Calculated properties

## tetragonal intermetallic BaNiGa6 (P4/mmm)
r2SCAN results
Im ε_inter at ħω = 0.5 eV: 66
Im ε_inter at ħω = 0.75 eV: 55
Im ε_inter at ħω = 1 eV: 35
Im ε_inter at ħω = 1.25 eV: 25
Im ε_inter at ħω = 1.5 eV: 18
Im ε_inter at ħω = 2 eV: 19

## triclinic vanadium oxydifluoride (VOF2) (P1)
r²SCAN+U results
electron effective mass at 19° from [11−1]: 8.1 m0
electron effective mass at 30° from [111]: 17 m0
electron effective mass at 6° from [1−10]: 45 m0

## monoclinic La4GaPS2 (P2/m)
r²SCAN+rVV10 results
CIE 1976 lightness: 59
a*: 3
CIELAB yellow-blue coordinate b*: -1
C* value in CIELAB color space: 3

## tetragonal intermetallic Ag12Au3In (P4/mmm)
r2SCAN results
mean net atomic charge of Ag from Bader analysis: 0.05 e
mean net atomic charge of Au from Bader analysis: -0.37 e
mean net atomic charge of In from Bader analysis: 0.46 e

## tetragonal intermetallic Sc3Pd2 (P4/mmm)
r2SCAN results
remark: metallic, and in good metals electrons carry most of the heat
K/μ: 2.36
P-wave velocity VP: 5.01 km s⁻¹
transverse acoustic velocity: 2.61 km s⁻¹
average speed of sound: 2.92 km s⁻¹
characteristic Debye temperature Θ: 324 K
κL,min: 0.79 W/m·K

## monoclinic ruthenium monosilicide (RuSi) (C2/m)
r2SCAN results
unscreened plasma frequency: 4.65 eV
RMS Fermi velocity: 4.92 ×10⁵ m/s
resistivity–mean free path product (ρλ): 12.1 ×10⁻¹⁶ Ω m²
smallest principal plasma frequency: 4.13 eV
max. plasma freq.: 5.34 eV
best-axis ρλ: 9.87 ×10⁻¹⁶ Ω m²

## orthorhombic rubidium manganese aluminum telluride RbMnAlTe3 (Cmcm)
r²SCAN+rVV10 results
Te 5s-band center vs. VBM (occupied states): -11.33 eV
5p-projected electron count per Te site in the occupied bands: 4.8
Te 5p-band center vs. VBM (occupied states): -2.76 eV

## cubic magnesium nickel boride MgNi3B (Pm-3m)
r2SCAN results
3d-projected electron count per Ni site in the occupied bands: 8.9
DOS-weighted average of E − EF over occupied Ni 3d states: -2.24 eV
2p-projected electron count per B site in the occupied bands: 3.0
DOS-weighted average of E − EF over occupied B 2p states: -4.79 eV